We ran r²SCAN (VASP, relaxed) on the aluminum dopant replacing germanium at site 3 of atomic plane 5 (coordinated by 3 Ge and 1 Si) at the interface between Si$_{0.5}$Ge$_{0.5}$ and amorphous Ti$_{0.50}$(Si,Ge)0.50, sample 9 and found that its segregation energy from the bulk is -0.274 eV, its shift of the electron barrier is 1.00 eV and its volume added by the dopant is -2.25 Å³.
We ran r²SCAN (VASP, relaxed) on substitutional B on Si site 1 (1 Ge and 3 Si neighbors) in layer 4 of the a-Ti$_{0.50}$(Si,Ge)0.50/Si$_{0.5}$Ge$_{0.5}$ interface (sample 3) and found that its segregation energy from the bulk is -0.193 eV, its shift of the electron barrier is 0.603 eV and its volume added by the dopant is -16.5 Å³.
We ran PET-MAD (a learned potential, unrelaxed) on Ga replacing Si at site 8, coordinated by 7 Ti and 3 Ge, in the amorphous layer of an a-Ti$_{0.62}$(Si,Ge)0.38/Si$_{0.5}$Ge$_{0.5}$ contact (sample 1) and found that its segregation energy from the bulk is 0.392 eV.
We ran PET-MAD (a learned potential, unrelaxed) on As-doped a-Ti$_{0.50}$Si$_{0.50}$/Si contact sample 10 (dopant on Si site 2, layer 1, coordination: 2 Ti + 2 Si) and found that its segregation energy from the bulk is -0.453 eV.
We ran r²SCAN (our DFT code, on VASP's structure) on substitutional S on Si site 4 (4 Si neighbours) in plane 5 of the a-Ti$_{0.50}$(Si,Ge)0.50/Si$_{0.5}$Ge$_{0.5}$ interface (wide sample 5) and found that its segregation energy from the bulk is -0.64 eV and its shift of the electron barrier is -0.489 eV.
We ran HSE06 with spin–orbit coupling on substitutional S on Si site 1, coordinated by 2 Ti and 4 Si, on the film side of the interface between Si and amorphous Ti$_{0.50}$Si$_{0.50}$ (wide sample 2) and found that its segregation energy from the bulk is -2.27 eV and its shift of the electron barrier is 0.0274 eV.
We ran r²SCAN (our DFT code, on VASP's structure) on an atom of phosphorus inserted among 1 Ti, 2 Ge and 4 Si neighbours in a void of the amorphous Ti$_{0.50}$(Si,Ge)0.50 contact film on Si$_{0.5}$Ge$_{0.5}$ (sample no. 14, site no. 1) and found that its segregation energy from the bulk is 1.01 eV and its shift of the electron barrier is 0.0202 eV.
When gallium incorporated in the film on the silicon site surrounded by 7 nickel and 2 silicon atoms (site 10) in sample 3 of silicon contacted with amorphous Ni$_{0.50}$Si$_{0.50}$ is calculated with HSE06 with spin–orbit coupling, the segregation energy from the bulk is -1.01 eV and the shift of the electron barrier is 0.0768 eV.
When substitutional In on Si site 2 of plane 2, with 4 Si nearest neighbors, in sample 4 of an amorphous Ti$_{0.50}$Si$_{0.50}$ contact to Si is calculated with PET-MAD (a learned potential, unrelaxed), the segregation energy from the bulk is -0.457 eV.
When C for Ge in the film (site 2, with 1 Ni and 4 Ge as neighbours) at a contact of amorphous Ni0.50Ge0.50 on Ge, sample 1 is calculated with PET-MAD (a learned potential, unrelaxed), the segregation energy from the bulk is 0.34 eV.
We ran PET-MAD (a learned potential, unrelaxed) on substitutional P on Si site 1 of plane 4, with 4 Si nearest neighbors, in sample 1 of an amorphous Ti$_{0.33}$Si$_{0.67}$ contact to Si and found that its segregation energy from the bulk is -0.1 eV.
We ran PET-MAD (a learned potential, unrelaxed) on Se-doped a-Ti$_{0.50}$Si$_{0.50}$/Si contact sample 10 (dopant on Si site 2, layer 1, coordination: 2 Ti + 2 Si) and found that its segregation energy from the bulk is -1.51 eV.
We ran PET-MAD (a learned potential, unrelaxed) on Se_Ge in the film at the a-Ti$_{0.50}$(Si,Ge)0.50/Si$_{0.5}$Ge$_{0.5}$ interface (sample 17, site 1, neighbors: 3 Ge, 1 Si) and found that its segregation energy from the bulk is -1.33 eV.
When B-doped a-Ti$_{0.50}$Si$_{0.50}$/Si contact sample 15 (dopant on Si site 4, layer 2, coordination: 1 Ti + 4 Si) is calculated with HSE06 with spin–orbit coupling, the segregation energy from the bulk is -0.534 eV and the shift of the electron barrier is 0.249 eV.
We ran PET-MAD (a learned potential, unrelaxed) on sample 7 of the a-Ti$_{0.50}$(Si,Ge)0.50/Si$_{0.5}$Ge$_{0.5}$ contact stack with As in place of Si in the amorphous layer (site 8, coordination shell of 3 Ti, 1 Ge and 1 Si) and found that its segregation energy from the bulk is -0.901 eV.
We ran HSE06 with spin–orbit coupling on substitutional Ga on Si site 1 of plane 3, with 4 Si nearest neighbors, in sample 3 of an amorphous Zr$_{0.50}$Si$_{0.50}$ contact to Si and found that its segregation energy from the bulk is -0.723 eV and its shift of the electron barrier is 0.556 eV.